Calculated properties

r2SCAN predicts that an O atom (bonded to 2 In and 1 Ga; 3.46 Å from the defect) at interstitial H (charge -1; as a hydroxyl; nearest metals Ga at 2.4 Å, Ga at 2.5 Å, Zn at 2.5 Å, In at 2.7 Å and In at 2.7 Å) in amorphous In-Ga-Zn oxide (In:Ga:Zn = 3:2:1) (remark: not checked against measurements; a learned potential made the glass; it may ionize in a larger cell; metals trap two of the electrons, and in HSE06 such forms are almost never as stable as charge +1; without the cell's charged background, about 0.2 eV higher per unit of positive charge; with the core hole its sign may differ) has an initial-state ΔBE(O 1s) vs. the O mean in the defect-free film of -0.62 eV and an O 1s binding energy shift in the initial-state approximation, relative to the same atom without the defect of -0.18 eV. r²SCAN on HSE06 geometries predicts that Mo_i in gallium(III) nitride (charge +3, spin 3/2, about Cs symmetry, nucleus: N with 4 Ga at 2.02 to 2.07 Å and 1 Mo at 2.19 Å, 2.19 Å from the atom with the most spin, mean of 2 alike) has a ¹⁴N quadrupole coupling constant e²qQ/h of -0.40 MHz and a ∫(ρ↑ − ρ↓) dV over the atom's Voronoi cell of 0.111 electrons. r2SCAN predicts that an O atom (bonded to 3 In and 1 Zn; 2.93 Å from the defect) at interstitial H (charge -1; as H on metal; nearest metals Zn at 1.7 Å, In at 1.9 Å, In at 2.7 Å, In at 3.3 Å and Ga at 3.3 Å) in amorphous In-Ga-Zn-O (In:Ga:Zn = 5:1:3) (remark: not checked against measurements; a learned potential made the glass; usually not the lowest form at this charge; without the cell's charged background, about 0.2 eV higher per unit of positive charge; with the core hole its sign may differ) has an initial-state ΔBE(O 1s) vs. the O mean in the defect-free film of -0.12 eV and an O 1s binding energy shift in the initial-state approximation, relative to the same atom without the defect of -0.14 eV. r²SCAN ΔSCF on r²SCAN+rVV10 geometries predicts that a Ru atom (in O3Ru; bonded to 3 O, and to In of the surface) of reacted RuO4 (split into O3Ru (on In and P) and O (on In and P)) on bare InP(110) surface (coverage 0.68 × 10¹⁴ cm⁻²) (remark: not checked against measurements; other products may be lower; less sure, as electrons probably drifted into a level that the hole pulls down; less sure for a transition metal in a compound) has a ΔEB(Ru 3d5/2) relative to Ru bound to 4 O in RuO4(g) of -9.51 eV and a final-state contribution to the Ru 3d5/2 core-level shift relative to Ru bonded to 4 O in gas-phase RuO4 of -3.24 eV. r2SCAN predicts that Ti at the Σ19 (331)[1-10] symmetric tilt grain boundary in fcc Al (substituting for Al 1.3 Å from the boundary plane, one solute atom per 0.87 nm²) (remark: this method missed its lab check; may depend on the cell's size) has a solute segregation energy, referenced to a substitutional site in bulk Al (negative values favour segregation) of 0.57 eV. ωB97M-V/C-PCM//B3LYP-D4 predicts that the scission of the Si-N bond of Si(NHSiH3)(OH)2-NHSiH3 (a Si3N4 model cluster) by HF2⁻ in aqueous solution (1 M etchant plus 3 more explicit water molecules, associative channel, second alternative to the lowest channel identified) (remark: this method missed its lab check; ωB97M-V's Si-N barriers are far below those from measured etch rates) has an effective activation Gibbs energy at 25 °C (maximum rise above the lowest preceding minimum, reactants included) of 57.6 kJ/mol. r²SCAN with semicore states gives a Zn atom (bonded to 4 O at 1.94 to 2.00 Å) in amorphous In-Ga-Zn-O (In:Ga:Zn = 2:1:3) (undefected host, quenched structure no. 7) (remark: such values missed their lab check; a learned potential made the glass) a ⁶⁷Zn quadrupolar coupling constant C_Q of -12.9 MHz. HSE06 gives the N_O–Si_Hf pair in ferroelectric orthorhombic hafnia (charge 0, spin 1/2, on the O site with 3 Hf at a mean 2.10 Å, about C1 symmetry, nucleus: N with 1 Si at 1.83 Å and 2 Hf at 2.24 to 2.29 Å, part of the defect and with the most spin) (remark: this charge is never the stable one; the electron may be partly the host's own) an isotropic hyperfine parameter A_iso of ¹⁴N of 26.1 MHz, a nitrogen-14 anisotropic hyperfine parameter (A∥ − a)/2 of 38.8 MHz, a ¹⁴N quadrupole coupling constant e²qQ/h of 4.90 MHz, an EFG asymmetry (Vxx − Vyy)/Vzz of 0.42, a ∫(ρ↑ − ρ↓) dV over the atom's Voronoi cell of 0.849 electrons and a s-projected spin magnetization within the atom's PAW sphere of 0.020 electrons. rev-vdW-DF2 on r²SCAN+rVV10 geometries predicts that the reaction Nb-O + NH3 → Nb-NH2 + H-O of one molecule with one Nb-O bond in Nb2O5 glass (attack at the Nb of one NbO5 unit, 1.86 Å bond picked for low final-state energy, leaving O shared by 2 Nb with a bridging angle of 110°) (remark: not checked against measurements; a learned potential made the glass; other bonds change too; the search is unsure in glasses with a metal; counted from a lower form of the glass) has an energy of the unreacted molecule adjacent to the bond vs. the isolated molecule and guest-free glass of -0.74 eV. r²SCAN with half a core hole gives an O atom (neighbours Ga at 1.82 Å (which has 4 O), Zn at 1.95 Å (4 O), Zn at 2.01 Å (4 O)) in amorphous gallium-zinc oxide (5:1 Ga:Zn) (quenched structure 1, no defects, broadening of 1 eV, energy axis shifted so the ZnO peak matches experiment) (remark: such values missed their lab check; a learned potential made the glass) an oxygen K-edge XAS onset (0.25 Mb cross-section threshold) of 531.78 eV, an O K-edge XAS centroid (528–548 eV) of 539.03 eV, an E_peak (O K-edge XAS, peak 1 of 4) of 533.9 eV, an O K-edge XAS peak position (peak 2 of 4) of 536.1 eV, an energy position of peak 3 of 4 in the O K-edge absorption spectrum of 539.3 eV and an O K-edge XAS peak position (4th of 4 peaks) of 545.1 eV. optB88-vdW//rev-vdW-DF2 gives the dissociation of adsorbed H2O to adsorbed OH and H on Ir(111) with 3.1 preadsorbed acetylacetonate ligands per nm² (1.61 nm² cell, acac: acetylacetonate) (remark: the same calculation in rev-vdW-DF2 missed its lab check on clean surfaces' barriers; the layer has a lower arrangement that the search missed; the barrier may be too high, as the path starts above the reactants' lowest state; counts from the reactant's rearranged layer; the top may be too high, as its layer is in a higher form than the reactant's; the search may have missed a lower arrangement of the layer; the clean surface's cell may differ in width) a change in transition-state energy from the clean surface, with both energies relative to the gas of -0.32 eV. RPBE on rescaled PBEsol geometries predicts that the Al solute atom at the (111) surface of cobalt (Fm-3m) (fcc-site adsorption of atomic Al on the terrace, line density 1 per 7.3 Å of step, non-reconstructed (332) vicinal face with close-packed B steps (triangular risers), 11.3 Å terrace width) has a magnetic moment on the Al atom of 0.0 μB. RPBE//rev-vdW-DF2 predicts that SiH3N(CH3)2 on the Si-terminated IrSi(011) surface (axes b < a < c) with a precoverage of 7.6 Si per nm² (in-plane cell area 1.57 nm²) (remark: the same calculation in rev-vdW-DF2 missed its lab check on clean surfaces; a pose with a barely broken bond is lower; an adsorbed state may be short-lived; it may split as it lands) has a shift in adsorption energy vs. the clean surface (positive if weaker) of 0.41 eV. DLPNO-CCSD(T)/CBS//B3LYP-D4 plus ωB97M-V/SMD solvation gives the aqueous cleavage of the Si-O bond of SiH(SiH3)2-OH (a cluster model of silicon) by OH⁻ (microsolvated by 3 extra waters, 1 mol/L etchant, associative route) (remark: this method missed its lab check) an effective activation Gibbs energy at 25 °C (maximum rise above the lowest preceding minimum, reactants included) of 57.0 kJ/mol and a base-10 logarithm of the per-bond Eyring rate in s⁻¹ at 25 °C and an etchant concentration of 1 mol L⁻¹ of 2.8. HSE06-D3(BJ)//r²SCAN+rVV10 predicts that the etch reaction ZnCl2(s) + H2O(g) → ZnCl(OH)(g) + HCl(g) of ZnCl2(s) (Pna21) (remark: only r2SCAN+rVV10 has a lab check's verdict) has a total reaction energy per atom removed of 2.64 eV. r²SCAN molecular dynamics predicts that one impact of a neutral 25 eV He atom on bare W(100) slab (0 K slab, normal-incidence trajectory whose line lies 1.86 Å and 1.99 Å from two W atoms at the top) (remark: not checked against measurements; one trajectory, not a mean) has a relaxed depth of the retained He under the host's uppermost atom, negative when above of 5.4 Å, a distance from the He that stays to the nearest W atom (after relaxing) of 1.90 Å and a number of original slab bonds still broken between the remaining atoms after relaxation of 0.00.